Simulation summary

| compound | case | functional | remark | result |
|---|---|---|---|---|
| Si₃H₈(ads) → SiH₃SiH₂(ads) + SiH₃(ads) on the Si-terminated (111) surface of CoSi₂ at a CO precoverage of 3.6 nm⁻² | supercell area of 1.12 nm² | harmonic transition-state theory on optB88-vdW//rev-vdW-DF2 | the same calculation in rev-vdW-DF2 missed its lab check on clean surfaces' barriers; an adsorbed state may be short-lived | log10 of the backward rate constant in s⁻¹ (300 °C, per site at unit coverages) -1.9 |
| reaction Ru(cymene)* → Ru(cyclo[C(CH(CH3)2)CHCHC(CH2)CHCH])* + H* on Ru(0001) | cymene: p-cymene | harmonic transition-state theory on optB88-vdW//rev-vdW-DF2 | the same calculation in rev-vdW-DF2 missed its lab check on barriers; an adsorbate's ring lies on the surface, and has nearly left its metal | log10 of the backward rate constant in s⁻¹ (300 °C, per site at unit coverages) 2.6 |
| reaction Rh(CH2CHCHCH2)(Cp)* → Rh(CH2CHCHCH2)* + (Cp)* on Rh(100) | - | harmonic transition-state theory on optB88-vdW//rev-vdW-DF2 | the same calculation in rev-vdW-DF2 missed its lab check on barriers; it probably has a faster way to split | log10 of the backward rate constant in s⁻¹ (300 °C, per site at unit coverages) -0.2; log10 of the reaction probability per collision from the gas (300 °C) 0.0 |
| reaction Ir(EtCp)(chd)* + O* → Ir(EtCp)* + cyclo[CH(O)CHCH2CH2CHCH]* on Ir(100) | chd: 1,3-cyclohexadiene | harmonic transition-state theory on RPBE//rev-vdW-DF2 | the path may rise further; only an estimate, as no saddle converged | log10 of the backward rate constant in s⁻¹ (300 °C, per site at unit coverages) -28.7 |